DFT results

Q: What does transition-state theory on rev-vdW-DF2//r2SCAN+rVV10 give for the reaction SiMe3(NMe2) → C5H14NSi* + H* (by C-H scission; SiMe3(NMe2) = (dimethylamino)trimethylsilane) on bare W(110) slab (in-plane cell area 1.13 nm², pressure of the gas 10 Pa) (remark: this method missed its lab check on sticking probabilities)?
A: The Arrhenius activation energy referenced to the adsorbed state at 250 °C is 0.23 eV, the log10(k/s⁻¹) from the adsorbed state at 250 °C is 9.8, the log10(k_rev/s⁻¹) at 250 °C is 0.0 and the log10 of the reaction probability at 250 °C is 0.0.

Q: What does LC-ωPBE give for a Ga DB backed by three N atoms near the interface of SiO2 with the polar faces of GaN (0.7 Å into the GaN from interface 1, the Ga face, (0001), of GaN against SiO2, total charge 0, reaction: among the atoms of Ga• + HF, a step that breaks N-Ga, Ga-F and O-H and forms Ga-H, Ga-F and Ga-O) (remark: one path at one site in one model; not checked against measurements)?
A: The total-energy change from initial to final state is 1.29 eV.

Q: What does PBEsol on rescaled r2SCAN geometries give for a free-standing (11-20) slab, 1.35 nm thick, of hexagonal Ru (space group P6_3/mmc, #194) ([1-100] transport, 10 ML slab, 300 K) (remark: not checked against measurements; functionals differ widely on its moments)?
A: The Sharvin conductance per unit width is 14.6 G₀/nm, the specific ballistic conductance Gb/A is 0.842 ×10¹⁵ S/m², the conductance per unit cross section relative to bulk in the ballistic limit is 0.594, the σ/σ_bulk in the constant relaxation time approximation with τ = τ_bulk is 0.243 and the relative contribution of the majority spin channel to the total ballistic conductance is 49 %.

Task: estimate the r2SCAN+rVV10 result for Pca2₁ Hf0.5Zr0.5O2 with Lu on 12.5% and Ta on 12.5% of the cation sites (σ = 0, one Hf12Zr12Lu4Ta4O64 SQS supercell, coherent polarization reversal with polar/spacer layer exchange) (remark: another path to the same state is lower).
Answer: cell volume per cation at the saddle point 35.82 Å³ and calculated bandgap (at the transition state) 4.47 eV

Q: What does optB88-vdW//rev-vdW-DF2 give for the reaction of adsorbed N,N'-dimethylacetamidinate with adsorbed H2O2 to give adsorbed N,N'-dimethylacetamidine and adsorbed OOH on Cu(111) (HMe-amd: N,N'-dimethylacetamidine, Me-amd: N,N'-dimethylacetamidinate) (remark: the same calculation in rev-vdW-DF2 missed its lab check; a lower minimum lies just before the saddle; the top lies below the separated reactants or products)?
A: The activation energy Ea (reference: reactants adsorbed separately) is -0.08 eV.

Task: estimate the scalar-relativistic r2SCAN result for the magnesium–iodine neutral-atom pair in isolation (lowest state found, referenced to the free atoms) (remark: not checked against measurements).
Answer: E_int at R = 0.5 Å 1214.2 eV, E_int at R = 0.6 Å 717.5 eV, E_int at R = 0.7 Å 446.5 eV, E_int at R = 0.8 Å 276.2 eV, E_int at R = 0.9 Å 173.0 eV and E_int at R = 1 Å 111.9 eV

Q: What does ωB97M-V/SMD//B3LYP-D4 give for the second intermediate in the aqueous cleavage of the Si-N bond of Si(NHSiH3)2F-NHSiH3 (a cluster model of silicon nitride) by HF with H3PO4 (3 further explicit waters, etchant at 1 mol/L, its parts already together, associative path; at this point: adduct)?
A: The Wiberg bond order between the central Si and the leaving N is 0.57, the IAO atomic charge at the Si centre is 1.86 e and the IAO-derived partial atomic charge on the N being displaced is -0.95 e.

Q: What does hybrid DFT (HSE06) give for a C_O center in β-Ga2O3 (space group C2/m, #12) (O sublattice position coordinated by 3 Ga atoms, mean separation 1.87 Å, total spin magnetization 1 μB (charge state +5), 0 μB (charge state +4)) (remark: it has rearranged away from the named sites; the same atoms are lower as another defect; an unsure charge correction; one vibration describes it poorly; such values missed their lab check)?
A: The Huang-Rhys parameter for charge state +5, from the relaxed geometry of charge state +4 is 56, the effective vibrational energy ħΩ of the charge +5 state along the +5/+4 configuration coordinate is 20 meV, the Huang-Rhys parameter for charge state +4, from the relaxed geometry of charge state +5 is 86, the effective vibrational energy ħΩ of the charge +4 state along the +5/+4 configuration coordinate is 24 meV and the emission linewidth at 0 K for electron capture by the +5 charge state is 0.38 eV.

Task: estimate the DFT-PBEsol result for the band of the bend of OH bonded to two Al (the highest in wavenumber of 3 such; one mode per cell) at the reacting site before the step O-H* + SiCl4 → O-SiCl3* + HCl on hydroxylated α-Al2O3(0001), with 15.3 bridging OH per nm² (1.4 nm² cell) (remark: not checked against measurements; rough, from few k-points).
Answer: integrated IR absorption intensity per cell, summed over both in-plane polarisations 37 km/mol

Q: What does r2SCAN+rVV10 give for an isolated slab with 5 metal-atom layers built from bulk antipolar Pbca HfO2 in the (211) orientation (top and bottom surfaces each with 8 H2O added per 89 Å², Miller indices of the 10.0 × 5.2 × 5.0 Å cell) (remark: this method missed its lab check)?
A: The E_surf (mean of both faces, relative to the crystal and free H2O at 0 K) is -0.25 J/m² and the ΔE_ads per H2O vs. the bare slab (exothermic if negative) is -1.320 eV.

Q: What does DFT (r2SCAN) give for an O atom (bonded to 1 In, 1 Ga and 1 Zn; 3.16 Å from the defect) at interstitial H (charge -1; as H on metal; nearest metals Zn at 1.6 Å, Zn at 1.7 Å, Ga at 2.5 Å, Ga at 2.8 Å and In at 3.5 Å) in amorphous InGaZnO4 (remark: such values missed their lab check; a learned potential made the glass; usually not the lowest form at this charge; includes a lasting rearrangement of the glass)?
A: The ¹⁷O C_Q is 5.33 MHz and the asymmetry parameter η of the electric field gradient tensor is 0.39.

Q: What does CCSD(T)//ωB97X-D3(BJ) give for the gas-phase ion-pair formation e⁻ + AsH → As⁺ + H⁻ + e⁻ (remark: not checked against measurements; an atom's spin-orbit lowering may be too small)?
A: The thermochemical threshold at 0 K is 11.76 eV.

Task: estimate the DFT (r2SCAN) result for tantalum on a rhodium site at a coherent twin boundary (CTB) on (111) in cubic Rh (space group Fm-3m, #225) (remark: this method missed its lab check).
Answer: change in fault energy per 1% of sites, estimated for a dilute random solid solution -8.4 mJ/m²

Q: What does HSE06 ΔSCF give for a Si atom (bonded to 1 F at 1.58 Å and 3 C at 1.83 to 1.87 Å; bonded to the added F; 0.7 Å into the 4H-SiC from the interface) at a Si dangling bond (backed by three C) with added F (charge +1; spin moment 1 μB; at the interface) in a stack of SiO2-covered 4H-SiC(11-20) (remark: atoms' shifts narrowly missed their lab check; one small model of the interface; the mean of any spin-split line; includes a wider rearrangement of the stack; the frozen core made Si's shifts 12% too large in test molecules)?
A: The Si 2p core-level shift relative to the same atom in the defect-free structure is 1.48 eV.

Q: What does DFT (r2SCAN) give for AlB2-type TaB2 (space group P6/mmm) (r2SCAN structure)?
A: The product of bulk resistivity and electron mean free path for current along a, with constant mean free path is 5.85 ×10⁻¹⁶ Ω m², the c-axis ρ₀λ figure of merit in the constant-mean-free-path approximation is 5.55 ×10⁻¹⁶ Ω m² and the resistivity times electron mean free path (same λ for all states, from the directional mean of the conductivity) is 5.75 ×10⁻¹⁶ Ω m².

Q: What does DFT-PBEsol give for wurtzite AlN with Mg on 25% of the cation sites and Ta on 12.5% of the cation sites ((0001) film at -1% biaxial strain, one quasi-random Al30Mg12Ta6N48 cell) (remark: not checked against measurements)?
A: The clamped static relative permittivity perpendicular to the c axis is 9.37 and the ε33^S (static) is 11.68.